Computed values

Q: What does r2SCAN give for the (101) facet of barium hydroxide bromide (Ba(OH)Br) (space group Pnma) (Br termination above H)?
A: The surface energy is 0.2 J/m².